Computed values

- InAl3P4 [P-43m], Ni on Al's site, an ordered alloy: r2SCAN dNN(Ni–P) at q = +2 2.22 Å, distance of the Ni atom from the lattice site, charge +2 0.01 Å, dNN(Ni–P) at q = 0 2.28 Å, distance of the Ni atom from the lattice site, charge 0 0.00 Å, dNN(Ni–P) at q = -1 2.30 Å, distance of the Ni atom from the lattice site, charge -1 0.13 Å
- GaAl3P4 [P-43m], nickel at the gallium position (Ni_Ga), atomically ordered alloy: HSE06 dNN(Ni–P) at q = 0 2.30 Å, distance of the Ni atom from the lattice site, charge 0 0.01 Å, dNN(Ni–P) at q = -1 2.31 Å, distance of the Ni atom from the lattice site, charge -1 0.13 Å, dNN(Ni–P) at q = -2 2.31 Å, distance of the Ni atom from the lattice site, charge -2 0.04 Å